Formula; Symmetry; Method; Result
Bi2CrO14V2W; P-1, triclinic; r²SCAN+rVV10; density 6.47 g/cm³
B3C3Sc; P-62m, hexagonal; r²SCAN; "density 2.62 g/cm³; energy above competing phases 48 meV/atom; cohesive energy 6.85 eV/atom"
Ge11LiMn11O36S; P1, triclinic; HSE; "density 4.57 g/cm³; energy above competing phases 55 meV/atom"
intermetallic V4Mn3Al; Im-3m, cubic; r²SCAN; "density 5.97 g/cm³; energy above competing phases 97 meV/atom; cohesive energy 4.17 eV/atom; states at Fermi level 0.87 per eV per atom"
O4PoSiY2; Pbcm, orthorhombic; r²SCAN; "density 6.60 g/cm³; energy above competing phases 53 meV/atom; cohesive energy 6.37 eV/atom"
GdZr6VO16; P1; r²SCAN; "density 5.91 g/cm³; cohesive energy 7.24 eV/atom"
B3Na2Si; R-3m, rhombohedral; r²SCAN+rVV10; "density 2.03 g/cm³; energy above competing phases 43 meV/atom; cohesive energy 4.41 eV/atom"
CuBe3; P63/mmc; r²SCAN; "density 4.27 g/cm³; energy above competing phases 51 meV/atom; cohesive energy 3.89 eV/atom; states at Fermi level 0.20 per eV per atom"
As6CaLa4NaPt6; R-3, rhombohedral; r²SCAN; "density 9.28 g/cm³; energy above competing phases 13 meV/atom; cohesive energy 5.16 eV/atom; states at Fermi level 0.24 per eV per atom"
potassium platinum antimonide K2PtSb2; Cmcm, orthorhombic; r²SCAN+rVV10; "density 5.38 g/cm³; energy above competing phases 9 meV/atom; cohesive energy 3.24 eV/atom"
intermetallic ThMn7Pt23Au; Amm2, orthorhombic; r²SCAN; "density 17.69 g/cm³; energy above competing phases 58 meV/atom; cohesive energy 5.63 eV/atom; states at Fermi level 0.73 per eV per atom"
B32LiP32; P-43m, cubic; r²SCAN+rVV10; "density 2.98 g/cm³; energy above competing phases 41 meV/atom; cohesive energy 5.33 eV/atom; states at Fermi level 0.08 per eV per atom"
thallium gallium chloride TlGaCl6; P21212, orthorhombic; r²SCAN+rVV10; "density 3.47 g/cm³; energy above competing phases 31 meV/atom; cohesive energy 2.78 eV/atom"
cesium aluminum antimonide Cs6AlSb3; P21/m, monoclinic; r²SCAN+rVV10; "density 4.54 g/cm³; energy above competing phases -51 meV/atom; cohesive energy 2.32 eV/atom"
Ge4Lu7O20Tl; Pc, monoclinic; r²SCAN; "density 7.65 g/cm³; energy above competing phases 30 meV/atom; cohesive energy 6.16 eV/atom"
Ca2MgTe3; P63/mmc; r²SCAN+rVV10; "density 4.50 g/cm³; energy above competing phases 38 meV/atom; cohesive energy 3.88 eV/atom"